Formula  Space group  Method  Remark  Result
Mg4Mn4Si3Ge  I4mm, no. 107  r²SCAN+rVV10  not the ground state  net spin moment 0.81 μB per atom
NaSbS  P21/m  HSE06 hybrid DFT  -  theoretical minimum direct energy gap 0.178 eV